DFT results

Formula; Space group; Case; Method; Remark; Energy of substitution [eV]
Ta3WO6; R3; Zr substituting for Ta (site 3 of 3), 1 in 12; mBEEF; doubtful: it includes the strain energy of another functional's geometry; -2.67
Ge5 Si2 Sn5; #6; germanium-site aluminum (Al_{Ge}) (next to 2 Ge and 2 Sn), site fraction 1/10; HSE06; doubtful: it includes the strain energy of another functional's geometry; 0.26
Ca1 Pb4 S5; #87; lead-site gallium (Ga_{Pb}), site fraction 1/12; LDA; -; 0.77
M-type LuTaO4; C2/c; Re substituting for Lu, 1 in 4; PBEsol; -; 9.74
Ti2Pt2Pd; P4/mbm; Ni substituting for Pt, 1 in 12; r2SCAN; -; 0.85
Nb2AuC; R-3m; Cd substituting for Au, 1 in 7; r2SCAN; -; 0.37
Cd1 Pb1 S2; #1; cadmium-site zinc (Zn_{Cd}) (site 3 of 3), site fraction 1/6; PBEsol; -; 0.21
Ag1 Ca2 In1; #225; silver-site platinum (Pt_{Ag}), site fraction 1/8; r²SCAN+SOC; doubtful: it includes the strain energy of another functional's geometry; -0.80
rhombohedral BN; -; nitrogen-site oxygen (O_{N}), site fraction 1/32; HSE06; doubtful: it includes the strain energy of another functional's geometry; 2.09
Al3 As1 P2; #4; phosphorus-site tin (Sn_{P}) (site 2 of 2), site fraction 1/16; PBEsol; doubtful; 2.72
Cr1 Ge2 Ti2; #127; titanium-site tungsten (W_{Ti}), site fraction 1/12; r²SCAN+SOC; doubtful: it includes the strain energy of another functional's geometry; 2.00
Nb1 S4 W1; #8; niobium-site tantalum (Ta_{Nb}) (site 1 of 2), site fraction 1/6; LDA; doubtful: it includes the strain energy of another functional's geometry; 0.06